Relaxed structures from a DFT study of the gas-phase protolysis NbCl5 + CH3SH → Nb(CH3S)Cl4 + HCl

They can include metastable forms and fragments. Learned potentials proposed many of the starting structures.

A free molecule (1 C, 4 Cl, 3 H, 1 Nb and 1 S atoms, singlet), relaxed in ωB97X-D3(BJ):
10
pbc="F F F"
Nb 0.057 -0.625 1.384
C -0.051 0.748 -1.803
H -1.109 1 -1.665
H 0.145 0.539 -2.864
H 0.578 1.582 -1.469
S 0.37 -0.768 -0.917
Cl 1.777 0.025 2.705
Cl -0.658 1.542 1.091
Cl -1.926 -1.252 2.279
Cl 0.818 -2.792 1.258

The reactants' complex (1 C, 5 Cl, 4 H, 1 Nb and 1 S atoms, singlet), relaxed in ωB97X-D3(BJ):
12
pbc="F F F"
Nb 0.041 0.962 1.339
Cl -0.195 2.943 0.159
Cl -2.115 0.372 0.693
Cl 2.312 1.336 1.411
Cl 0.453 -1.265 1.811
Cl -0.486 1.696 3.397
C 0.017 -1.507 -1.428
H 0.757 -2.176 -0.973
H -0.956 -1.642 -0.938
H -0.049 -1.709 -2.505
S 0.615 0.172 -1.183
H -0.394 0.818 -1.785
